Calculated properties

Crystal & Symmetry & Method & Theoretical Eg^dir [eV] \\
\hline
rhombohedral potassium metaborate & R3̄c, #167 & r²SCAN0 & 7.01 \\